r2SCAN+rVV10 run on CaSb₂F₁₂ (space group P1̄) finished: bulk/shear modulus ratio = 2.13, v_l = 2.85 km s⁻¹, speed of sound (transverse waves) = 1.53 km s⁻¹, mean sound velocity v_m = 1.71 km s⁻¹, characteristic Debye temperature Θ = 210 K, minimum phonon thermal conductivity = 0.56 W/(m·K)
r2SCAN+U run on TlFeO3 (space group Pnma) finished: single-crystal elastic constant C11 = 319 GPa, single-crystal elastic constant C12 = 123 GPa, single-crystal elastic constant C13 = 145 GPa, single-crystal elastic constant C22 = 241 GPa, single-crystal elastic constant C23 = 130 GPa, single-crystal elastic constant C33 = 295 GPa
DFT-r2SCAN run on CaIr₄As₁₂ (space group Im3̄) finished: Ca 3d PDOS at E_F (states/eV/Ca atom) = 0.26, Ir 5d PDOS at E_F (states/eV/Ir atom) = 0.21, As 4s PDOS at E_F (states/eV/As atom) = 0.057, As 4p PDOS at E_F (states/eV/As atom) = 0.23
r2SCAN+rVV10 run on C₁₄H₂₁NO₃ (space group P2₁) finished: per-atom electron population of the occupied C(2p) states = 2.8, C 2p-band center vs. VBM (occupied states) = -4.72 eV, per-atom electron population of the occupied H(1s) states = 0.7, H 1s-band center vs. VBM (occupied states) = -5.30 eV, per-atom electron population of the occupied O(2p) states = 4.6, O 2p-band center vs. VBM (occupied states) = -3.26 eV
DFT-r2SCAN run on Ti4TaFe (space group C2/m) finished: mean Ti Bader volume = 12.4 Å³, mean Ta Bader volume = 24.1 Å³, mean Fe Bader volume = 20.9 Å³
DFT-r2SCAN run on Mg₂CrTi₃S₈ (space group R3̄m) finished: mean Mg Bader volume = 6.3 Å³, mean Cr Bader volume = 10.2 Å³, mean Ti Bader volume = 9.8 Å³, mean S Bader volume = 27.9 Å³
r2SCAN + spin-orbit coupling run on C₁₁H₁₁ClN₄O₂ (space group Cc) finished: spin splitting of the valence band = 0.00 meV, CB spin splitting = 0.00 meV
DFT-r2SCAN run on BaSr2(BO3)2 (space group C2/m) finished: K = 40.2 GPa
r2SCAN+rVV10 run on SrIn₂S₄ (space group Fddd) finished: conduction-band effective mass = 0.30 m₀
DFT-r2SCAN run on Hf₃CuSi₃ (space group C2/m) finished: single-crystal elastic constant C44 = 140 GPa, single-crystal elastic constant C55 = 91.9 GPa, single-crystal elastic constant C66 = 110 GPa, single-crystal elastic constant C15 = -1.2 GPa, single-crystal elastic constant C25 = 0.7 GPa, single-crystal elastic constant C35 = 2.3 GPa
DFT-r2SCAN run on Sc8AsP3Se4 (space group R-3m) finished: ρλ figure of merit along the worst transport axis = 26.6 ×10⁻¹⁶ Ω m²
r2SCAN+rVV10 shifted to the HSE06 gap run on C₃₄H₂₀N₂O₈ (space group P1̄) finished: refractive index n (λ → ∞) = 1.96, high-frequency dielectric constant = 3.86, index of refraction n for 589 nm light = 2.14, Δn (long-wavelength limit) = 0.577, refractive-index anisotropy at 589 nm = 1.187, photon energy at which the direct absorption coefficient reaches 1 μm⁻¹ = 1.57 eV
r2SCAN+U run on RbMn2PuI8 (space group P-3) finished: minimum manganese–iodine bond distance d_min = 2.64 Å, minimum plutonium–iodine bond distance d_min = 3.12 Å, minimum rubidium–iodine bond distance d_min = 4.34 Å
r2SCAN+U run on FeSnF₄ (space group C2/c) finished: mean Fe Bader volume = 9.9 Å³, mean Sn Bader volume = 20.5 Å³, mean F Bader volume = 13.8 Å³
DFT-r2SCAN run on monoclinic CuF₂ finished: m_e* along c = 2.4 m₀, electron m* (∥ b) = 12 m₀, conduction-band effective mass along the bc-plane normal = 17 m₀
DFT-r2SCAN run on SrNiSiN (space group P4/nmm) finished: formation energy from the elements = -0.9 eV atom⁻¹
DFT-r2SCAN run on Ni₆Cu₃Zn (space group Cm) finished: bare plasma frequency ω_pl = 5.06 eV, root-mean-square Fermi velocity = 3.60 ×10⁵ m/s, ρλ = 9.08 ×10⁻¹⁶ Ω m², minimum plasma frequency = 4.44 eV, ω_p,max = 5.92 eV, ρλ product along the best axis = 5.77 ×10⁻¹⁶ Ω m²
DFT-r2SCAN run on LiTlGeF₆ (space group P312) finished: calculated E_g (direct) = 5.69 eV, calculated E_gap with SO coupling = 5.23 eV
r2SCAN+rVV10 run on C₂₄H₁₈Cl₂N₂PdS₂ (space group P1̄) finished: conduction-band effective mass = 9.40 m₀
DFT-r2SCAN run on AgZn₂In (space group Cm) finished: electronic DOS at the Fermi energy = 0.27 per eV per atom
DFT-r2SCAN run on Ca₂AgPuO₆ (space group C2/m) finished: energy above the convex hull = 58 meV per atom, cohesive energy per atom = 5.19 eV atom⁻¹, mass density = 6.04 g/cm^3, formation energy per atom including spin-orbit coupling = -2.519 eV atom⁻¹
r2SCAN+rVV10 run on C7H6BFO2 (space group P-1) finished: energy above the convex hull = 257 meV per atom, cohesive energy per atom = 5.27 eV atom⁻¹, mass density = 1.59 g/cm^3
r2SCAN+rVV10 run on Rb₃Sc₃US₈ (space group R3̄m) finished: conduction-band density-of-states effective mass = 7.8 m₀, N_C (300 K) = 5.5e+20 cm⁻³, energy separation to the next conduction band of the same spin = 0.17 eV, hole effective mass m_h* = 17 m₀, hole DOS mass m_dh = 9.9 m₀, hole effective density of states (Nv) at 300 K = 7.8e+20 cm⁻³
DFT-r2SCAN run on YMg₃Au₂ (space group Pmc2₁) finished: principal component of the electric field gradient at the yttrium site = 3.67 ×10²¹ V/m², EFG asymmetry parameter η at the Y site = 0.09